Simulation summary

compound & space group & method & remark & formation energy [eV/atom] \\
\hline
Hg4STe3 & Pmm2 & r2SCAN+D3(BJ)-ATM & - & -0.18 \\
monoclinic La$_6$BiPSe$_4$ & C2/m & r2SCAN+D4 & doubtful: it includes the strain energy of another functional's geometry & -2.04 \\
tetragonal HfTi$_3$Ge$_2$ & I4mm & r2SCAN meta-GGA & - & -0.67 \\
trigonal Ag$_2$TeF$_6$ & P$\bar{3}$1m & r2SCAN meta-GGA & doubtful: it relaxed to a cell whose proportions differ from the given one's by over 8% & -1.71 \\